Calculated properties

[r²SCAN+rVV10] amorphous Al2O3 with 7.2 OH groups/nm², C atom (bonded to 3 H and C) of intact adsorbed SiMe3(OEt), 0.90 nm⁻² coverage (remark: one small patch, and a learned potential made the glass; the surface is metastable, as it has a lower form): bond length C-H = 1.09 Å, bond length C-C = 1.51 Å, height above the adsorbate-free surface's top heavy atom = 0.4 Å
[r²SCAN+rVV10] amorphous SiO2 with 4.1 OH per nm², C atom (in C6H16HfN2; bonded to 3 H and C; one of 2 alike) of the adsorbed product of the step O-H* + O-Hf(NEtMe)3* → (O)2Hf(NEtMe)2* + HNEtMe (earlier: Hf(NEtMe)4 binds at O-H and loses NEtMe as HNEtMe), coverage 0.69 per nm² (remark: one small patch, and a learned potential made the glass; the surface is metastable, as it has a lower form; the product may have lower forms): bond length C-H = 1.09 Å, bond length C-C = 1.52 Å, height above the adsorbate-free surface's top heavy atom = 0.7 Å
[r²SCAN+rVV10] (2×2)-O/Ru(0001) (0.25 ML, hcp hollow), C atom (bonded to H and 2 C, and to Ru of the surface; one of 6 alike) of intact adsorbed benzene, 0.99 nm⁻² coverage: bond length C-H = 1.08 Å, shortest bond length C-C = 1.42 Å, longest bond length C-C = 1.44 Å, bond length C-Ru (to the surface) = 2.21 Å, height above the adsorbate-free surface's top heavy atom = 1.2 Å
[r²SCAN+rVV10] amorphous HfO2 with 6.7 OH groups/nm², C atom (bonded to H, O and C, and to O of the surface) of intact adsorbed butanal, 0.84 nm⁻² coverage (remark: one small patch, and a learned potential made the glass; a bond of the surface opens): bond length C-H = 1.10 Å, bond length C-O = 1.39 Å, bond length C-C = 1.51 Å, bond length C-O (to the surface) = 1.45 Å, height above the adsorbate-free surface's top heavy atom = -0.6 Å
[r²SCAN+rVV10] Si(100)-(2×1) with the dangling bond of every dimer atom saturated by one H, C atom (in C11H21O2; bonded to 3 H and C; one of 6 alike) of reacted 2,2,6,6-tetramethyl-3,5-heptanedione (enol) (turned into C11H21O2 (with H from the slab, on Si)), 0.42 nm⁻² coverage (remark: other products may be lower): bond length C-H = 1.09 Å, bond length C-C = 1.54 Å, height above the adsorbate-free surface's top heavy atom = 5.8 Å
[r²SCAN+rVV10] bare RuAl(110), C atom (in C2H6Si; bonded to 3 H and Si; one of 2 alike) of reacted SiMe2Cl2 (split into C2H6Si (on Ru) and 2 × Cl (on Al and Ru)), coverage 1.00 per nm² (remark: other products may be lower): bond length C-H = 1.09 Å, bond length C-Si = 1.89 Å, height above the adsorbate-free surface's top heavy atom = 3.2 Å